First-principles data

We ran r²SCAN on trigonal Tc2PbO3F6 (space group P-3m1, trigonal) and found that its V/N is 17.1 Å³ per atom.